DFT results

With HSE06, we obtain for orthorhombic PuBrCl3 (Cmcm) a computed energy gap of 1.93 eV.

With HSE06, we obtain for monoclinic Rb4Zr6BCl18 (C2/m) a computed energy gap of 0.62 eV.

Calculations on monoclinic NpBr3·6H2O (P2/c) with r²SCAN+rVV10 yield a computed energy gap of 2.11 eV.

With HSE06, we obtain for Ca2AuZn2As3 (P63/mmc) a computed energy gap of 0.00 eV.

Calculations on tetragonal Rb3Mn2Br7 (I4/mmm) with HSE06 yield a computed energy gap of 4.45 eV.

Calculations on tetragonal RaZnAsF (P4/nmm) with HSE06 yield a computed energy gap of 0.86 eV.

With r2SCAN, we obtain for hexagonal GdPdHg (P-62m) a computed energy gap of 0.00 eV.

With HSE06, we obtain for triclinic Tl2MoI4Cl2 (P-1) a computed energy gap of 0.61 eV.

With r2SCAN, we obtain for tetragonal Sc4Pt (I4/m) a computed energy gap of 0.00 eV.

With r2SCAN, we obtain for VCrRuGa (F-43m) a computed energy gap of 0.00 eV.

With HSE06, we obtain for TlSr2AcS4 (P2/m) a computed energy gap of 1.54 eV.

With HSE06, we obtain for SrRhV2O8 (P-3m1) a computed energy gap of 0.64 eV.

With HSE06, we obtain for Tl2PbI4 (C2/m) a computed energy gap of 2.32 eV.

Calculations on KAgCu2Cl4 (I222) with r²SCAN+rVV10 yield a computed energy gap of 1.96 eV.

Calculations on monoclinic Sb2Se (P2_1/m) with HSE06 yield a computed energy gap of 0.00 eV.

With HSE06, we obtain for SbAsTe3 (C2/m) a computed energy gap of 0.49 eV.

With r2SCAN, we obtain for monoclinic Ag8Au2Sn (C2/m) a computed energy gap of 0.00 eV.

With HSE06, we obtain for triclinic Cu2Mg(PO4)2 (P1) a computed energy gap of 3.95 eV.

Calculations on HfTiCl6 (P-31c) with HSE06 yield a computed energy gap of 2.00 eV.

With r2SCAN, we obtain for cubic Sc12Ni6Ga (Im-3) a computed energy gap of 0.00 eV.

With r²SCAN+rVV10, we obtain for triclinic C13H15N3O8 (P-1) a computed energy gap of 3.21 eV.

Calculations on monoclinic InAl2Br8 (C2/m) with HSE06 yield a computed energy gap of 0.91 eV.

Calculations on triclinic Ba2(Se2O5)(SeO3) (P-1) with HSE06 yield a computed energy gap of 4.72 eV.

Calculations on tetragonal Cs2RbIrO4 (I-4m2) with r2SCAN yield a computed energy gap of 0.55 eV.

With r2SCAN, we obtain for rhombohedral Ba2Eu(AsO4)2 (R-3m) a computed energy gap of 0.36 eV.

Calculations on hexagonal CeHBr2 (P6_3/mmc) with HSE06 yield a computed energy gap of 4.09 eV.

With HSE06, we obtain for orthorhombic ZnGeAsP (I2_12_12_1) a computed energy gap of 1.65 eV.

With HSE06, we obtain for Sr3WO6 (R-3) a computed energy gap of 4.75 eV.

Calculations on monoclinic HgFe2Cl6 (P2_1/c) with r²SCAN+U+rVV10 yield a computed energy gap of 1.56 eV.

With HSE06, we obtain for monoclinic Ba2Mn3O8 (C2/m) a computed energy gap of 3.08 eV.

Calculations on hexagonal WMoTe2Se2 (P-6m2) with r²SCAN+rVV10 yield a computed energy gap of 0.77 eV.

Calculations on monoclinic FrRb(O2)2 (C2/m) with HSE06 yield a computed energy gap of 2.07 eV.